Mg4P6ON12(211) slab (I-43m, #217), terminated by half a plane of N, with N beneath, from the bulk band edges | r²SCAN | electron affinity (EA): 2.17 eV
Cr3CoMg2S8(01-12) slab (R-3m, #166), terminated by half a plane of Cr, with 2 S beneath, from the bulk band edges | HSE06 | electron affinity (EA): 4.78 eV
MnBa2TeO6(110) slab (Fm-3m, #225), terminated by 2 O, with Ba2MnTeO2 beneath, from the bulk band edges | r²SCAN+U | electron affinity (EA): 3.72 eV
Ca2Hf3O8 (C2/m), (31-1) surface, ending in O over O and HfO, from the bulk band edges | r²SCAN | electron affinity (EA): 2.12 eV
Ru2LaBa3O9(0001) slab (P6_3/mmc, #194), terminated by half a plane of La, with 3 O beneath, from the bulk band edges | HSE06 | electron affinity (EA): 0.98 eV
monoclinic Sr2SiO4(010) slab, terminated by half a plane of Sr2O2, with Sr beneath, from the bulk band edges | r²SCAN | electron affinity (EA): -0.91 eV
reidite (ZrSiO4) (I41/a), (001) surface, ending in 2 O over ZrSi, from the bulk band edges | HSE06 | electron affinity (EA): 2.75 eV
HfSr2S4(111) slab (Pbam, #55), terminated by 2 S, with Sr beneath, from the bulk band edges | HSE06 | electron affinity (EA): 2.39 eV
Ba2SrSnSe4 (P2/m), (10-1) surface, ending in BaSnSe2 over Se, from the bulk band edges | HSE06 | electron affinity (EA): 2.49 eV
AgK2F4(11-1) slab (P2_1/c, #14), KF-terminated, with F, F, KF and 2 Ag beneath, from the bulk band edges | HSE06 | electron affinity (EA): 3.81 eV
BiSr3P(010) slab (Pnma, #62), terminated by half a plane of SrBi, with Sr beneath, from the bulk band edges | HSE06 | electron affinity (EA): 2.72 eV
VO3 (C2/m), (001) surface, ending in O over O, from the bulk band edges | r²SCAN+rVV10 | electron affinity (EA): 7.05 eV
Sr2AlMoO6 (I4/mmm), (110) surface, ending in half a plane of Sr2O2 over AlMoO4 and Sr2O2, from the bulk band edges | r²SCAN+U | electron affinity (EA): 1.61 eV
Mg7Ba6F26(011) slab (Immm, #71), F-terminated, with Mg beneath, from the bulk band edges | HSE06 | electron affinity (EA): 0.07 eV
ordered ZnSnSb0.5P1.5(001) slab (C2, #5), terminated by half a plane of Sb, with Zn beneath, from the bulk band edges | r²SCAN+rVV10 | electron affinity (EA): 3.91 eV
Na3AlH2P2O9(100) slab (C2/m, #12), terminated by half a plane of Na, with 2 O beneath, from the bulk band edges | r²SCAN | electron affinity (EA): 0.95 eV
PdNiF6(10-11) slab (R-3, #148), terminated by half a plane of Ni, with F beneath, from the bulk band edges | r²SCAN+U | electron affinity (EA): 7.59 eV
Ca2SiO4 (P21/c), (001) surface, ending in O over 2 Ca, from the bulk band edges | r²SCAN | electron affinity (EA): 0.70 eV
body-centered cubic Ag3PO4(211) slab, terminated by 2 O, with Ag beneath, from the bulk band edges | r²SCAN | electron affinity (EA): 5.83 eV
ordered Sr0.5Ca0.5Te(10-17) slab (R-3m, #166), terminated by half a plane of Sr, with Te beneath, from the bulk band edges | HSE06 | electron affinity (EA): 2.17 eV
MgAs2(211) slab (I4_122, #98), terminated by half a plane of As, with Mg beneath, from the bulk band edges | r²SCAN | electron affinity (EA): 4.28 eV
CsRb2SiF7 (P4/mbm), (110) surface, ending in half a plane of Cs2F2 over Rb, from the bulk band edges | r²SCAN | electron affinity (EA): -0.79 eV
SrMnS2O8(10-11) slab (R-3, #148), O-terminated, with half a plane of Mn and O beneath, from the bulk band edges | r²SCAN+U | electron affinity (EA): 2.02 eV
NiBaF4(110) slab (Cmc2_1, #36), F-terminated, with Ni beneath, from the bulk band edges | HSE06 | electron affinity (EA): 1.55 eV
AgSbSO2F6(10-1) slab (P2_1/c, #14), terminated by 4 F, with F beneath, from the bulk band edges | r²SCAN | electron affinity (EA): 4.87 eV
SnSO4(001) slab (Pnma, #62), O-terminated, with O and S beneath, from the bulk band edges | HSE06 | electron affinity (EA): 2.89 eV
ordered BeTe0.5Se0.5(100) slab (P-4m2, #115), BeTe-terminated, with BeSe beneath, from the bulk band edges | r²SCAN | electron affinity (EA): 3.43 eV
Ba3InB3O9(11-20) slab (R-3, #148), terminated by half a plane of Ba2O2, with Ba beneath, from the bulk band edges | r²SCAN | electron affinity (EA): -0.58 eV
LaSi2P6(110) slab (Cmc2_1, #36), P-terminated, with 2 P beneath, from the bulk band edges | HSE06 | electron affinity (EA): 3.79 eV
CdSb2 (Pna21), (100) surface, ending in CdSb over 2 Sb, from the bulk band edges | r²SCAN+rVV10 | electron affinity (EA): 3.70 eV
Cu2AgPSe4(110) slab (I-42m, #121), AgPSe2-terminated, with Se beneath, from the bulk band edges | HSE06 | electron affinity (EA): 4.87 eV
ZrGa2Ba3O8(10-10) slab (P-3m1, #164), BaGaO2-terminated, with 2 O beneath, from the bulk band edges | HSE06 | electron affinity (EA): 0.12 eV